* CrMn₄Se₈ [R3̄m], Co substitutional on Mn (site 1 of 2), 1 in every 8 substituted: PBEsol+DMFT largest long-lived d-shell local moment in the paramagnetic state 4.293 Bohr magnetons, maximum short-time (τ = 0) d-shell moment 4.360 Bohr magnetons